Simulation summary

compound; space group; system; method; remark; result
zincblende indium arsenide; No. 216; substitutional Mo on the In site, q = +1, S = 2/2, without phonon–carrier scattering, n_def = 1×10²⁰ cm⁻³; r2SCAN + T-matrix and Boltzmann transport; "this method missed its lab check on dopants that give free carriers; the defect's scattering is probably a little low; leaves out scattering by the defect's spin or reorientation; the host's gap nearly or wholly closes in this functional"; "mean phonon scattering rate at 0.5 THz due solely to defect-induced IFC changes 0.031 ns⁻¹; mean phonon scattering rate at 1 THz due solely to defect-induced IFC changes 1.4 ns⁻¹; mean phonon scattering rate at 1.5 THz due solely to defect-induced IFC changes 17 ns⁻¹; mean phonon scattering rate at 2 THz due solely to defect-induced IFC changes 49 ns⁻¹"
wurtzite zinc oxide; No. 186; substitutional Ba on the Zn site, defect conc. 1E20/cm³, charge 0; PBEsol (partly with r2SCAN force constants) + T-matrix and Boltzmann transport; the same calculation in r2SCAN missed its lab check; "mean phonon scattering rate at 1.5 THz due solely to defect-induced IFC changes 29 ns⁻¹; mean phonon scattering rate at 2 THz due solely to defect-induced IFC changes 140 ns⁻¹; mean phonon scattering rate at 3 THz due solely to defect-induced IFC changes 58 ns⁻¹; mean phonon scattering rate at 4 THz due solely to defect-induced IFC changes 36 ns⁻¹"
β-gallium oxide; -; substitutional C on the O site, three-coordinated O site next to two tetrahedral Ga, q = -1, 1 unpaired electron, carrier scattering omitted, defect concentration 1×10²⁰ cm⁻³; r2SCAN + T-matrix and Boltzmann transport; "this method missed its lab check on dopants that give free carriers; the defect's scattering is probably a little low; leaves out scattering by the defect's spin or reorientation; the longest shear waves are probably too slow"; mean phonon scattering rate at 1 THz due solely to defect-induced IFC changes 0.074 ns⁻¹
ZnInGaO4 (indium gallium zinc oxide); No. 160; Al in an interstitial position, ordered approximant, net defect charge +3 e, 1×10²⁶ defects/m³, e-ph scattering omitted; r2SCAN + T-matrix and Boltzmann transport; "this method missed its lab check on dopants that give free carriers; the defect's scattering is probably a little low; the real, disordered material conducts heat much less well"; "mean phonon scattering rate at 0.5 THz due solely to defect-induced IFC changes 0.12 ns⁻¹; mean phonon scattering rate at 1 THz due solely to defect-induced IFC changes 2.5 ns⁻¹; mean phonon scattering rate at 1.5 THz due solely to defect-induced IFC changes 70 ns⁻¹; mean phonon scattering rate at 2 THz due solely to defect-induced IFC changes 91 ns⁻¹; mean phonon scattering rate at 3 THz due solely to defect-induced IFC changes 120 ns⁻¹; mean phonon scattering rate at 4 THz due solely to defect-induced IFC changes 140 ns⁻¹"